DFT results

When a (10-10)-oriented slab of Sn<sub>2</sub>Ca (approximately 12 Å thick) is calculated with PBEsol+D3(BJ) (remark: doubtful), the work function φ is 4.4 eV.

We ran PBEsol on the (110) facet of monoclinic Zr<sub>5</sub>NO<sub>2</sub> [C2/c, no. 15] (9.8 Å slab) and found that its work function φ is 3.2 eV.

We ran PBEsol on the (101) facet of tetragonal ZnZr<sub>4</sub>Hf [P4/mmm, no. 123] (12.2 Å slab) and found that its work function φ is 3.5 eV.

When the (110) facet of cubic iron monosilicide [Pm-3m, no. 221] (17.4 Å slab) is calculated with rMS-RPBEl, the work function φ is 4.8 eV.

We ran LDA on the (110) facet of cubic VTa<sub>3</sub> [Fm-3m, no. 225] (6.8 Å slab) and found that its work function φ is 4.6 eV.

We ran PBEsol on the (001) surface of YGe [I41/amd] (16.0 Å film) and found that its work function φ is 2.6 eV.

When the (101) facet of tetragonal Nb<sub>4</sub>Ta<sub>5</sub>Zr [P4/mmm, no. 123] (9.7 Å slab) is calculated with LDA, the work function φ is 3.4 eV.

When the (110) facet of tetragonal MoTa [I4/mmm, no. 139] (14.4 Å slab) is calculated with WC, the work function φ is 3.5 eV.

We ran HSE06 on the (010) facet of orthorhombic CuCo<sub>3</sub>Nb<sub>2</sub> [Ama2, no. 40] (12.3 Å slab) and found that its work function φ is 4.2 eV.

When the (11-20) surface of Ni2CuAl4 [R3m] (5.5 Å film) is calculated with r2SCAN, the work function φ is 4.4 eV.

When the (100) surface of PdTe5 [P2/m] (20.3 Å film) is calculated with LDA, the work function φ is 5.0 eV.

We ran PBEsol on the (100) facet of tetragonal ScLaP [I4/mmm, no. 139] (8.3 Å slab) and found that its work function φ is 3.0 eV.

We ran r2SCAN+SOC on the (110) surface of AgIn8 [I4/mmm] (13.9 Å film) and found that its work function φ is 4.2 eV.

We ran PBEsol on the (010) facet of orthorhombic WTi [Cmme, no. 67] (6.8 Å slab) and found that its work function φ is 4.8 eV.

We ran r2SCAN on the (111) facet of cubic Ir<sub>3</sub>Cr [Pm-3m, no. 221] (8.7 Å slab) (remark: doubtful) and found that its work function φ is 5.2 eV.

When the (110) facet of tetragonal V<sub>5</sub>Sb<sub>4</sub> [I4/m, no. 87] (20.7 Å slab) is calculated with PBEsol, the work function φ is 4.3 eV.